Simulation summary

compound, symmetry, system, method, result
CoFe, "C2/c, no. 15", -, MEAM (force field), energy relative to the ordered P21/m structure 6.044 meV atom⁻¹
Ca2RuO4, "Cmce, no. 64", [010] axis strained uniaxially by -1.5%, PBEsol, longest O–neighbour distance in the first coordination sphere 2.254 angstrom; strain averaged over the two transverse directions 0.555 %
PdTa2S5, -, "sheet, at the lattice parameters of PdTa2Se5", PBEsol, calculated lowest direct band-gap energy E_dir 0.200 eV
CdCl2, "P-3m1, no. 164", -, PBE+D3(BJ), relative energy E_rel (reference: R-3m structure) 0.12 meV atom⁻¹